Simulation summary

1. tausonite (O₃SrTi), +1.2% uniaxial strain along [111]: PBE0 calculated minimum vertical band gap 4.347 eV [measured: unstrained O3SrTi (cubic perovskite, Pm-3m): smallest direct gap 3.75 eV]
2. CaCdMg₂Se₄ (space group Cm), +1% biaxial strain in the (001) plane: PBE+D3(BJ) electron effective mass m* 0.19 m_0
3. HfNbO₈V₂ (space group C2/m), -1.2% biaxial strain in the (100) plane: PBE lattice parameter a 9.542 Å, b-axis length 6.079 Å, lattice constant c 4.638 Å, volumetric mass density 6.188 g cm⁻³, mean nearest-neighbor separation 1.982 Å, shortest Nb–X distance (X in the first shell) 1.979 Å
4. AsGa₂N (space group R3m): PBEsol volumetric mass density 5.697 g cm⁻³, mean nearest-neighbor separation 2.112 Å, lattice parameter a 3.586 Å, lattice constant c 35.86 Å, ⟨d⟩ from the N site to its 4 NNs 2.088 Å
5. Cd₂IP (space group R3m), -1.5% biaxial strain in the (0001) plane, other dimensions held: PET-OMat-S+D3(BJ) (machine-learned potential) lowest optical-branch frequency at the BZ center (negative for an imaginary mode) 20.97 cm⁻¹
6. AlInS₃ (space group R3̄c): mBJ calculated minimum vertical band gap 2.364 eV
7. CuAu-ordered In₀.₅Ga₀.₅Sb: vdW-DF2 (remark: without LO-TO splitting) highest optical phonon frequency at Γ 166 cm⁻¹
8. CoMnO₆Y₂ (space group P6̄m2): MACE-MPA-0 (machine-learned potential) (remark: not the ground state) elastic tensor component C44 88.90 GPa
9. ordered Mg₀.₅Zn₀.₅O (space group R3̄m): PET-MAD-S 1.6 (machine-learned potential) bulk modulus K 170 GPa
10. PtS₂Se₂Sn, 2D form: PW91 electron effective mass m* 0.53 m_0
11. Mg2ScGa3O8 (space group Cm): PBE atomic volume 11.3 Å^3/atom
12. Al₂BiLaO₆ (space group R32): WC (remark: doubtful) directionally averaged hole effective mass (harmonic mean) 1.338 m_0